DFT results

Q: What does ωB97M-V//ωB97X-D3(BJ) give for gaseous MnCp (name: (cyclopentadienyl)manganese)?
A: The Mn 4s weight in the hole orbital created by vertical ionization is 87 %, the ionized-orbital character not attributable to occupied free-atom shells (vertical ionization) is 8 % and the root-mean-square radius of the orbital emptied on vertical ionisation is 1.8 Å.